Compound	Symmetry	Method	Remark	top zone-centre optical mode [1/cm]
trigonal ordered Cd$_{0.875}$Zn$_{0.125}$Te	P3m1, trigonal	Stillinger-Weber (force field)	without LO-TO splitting	259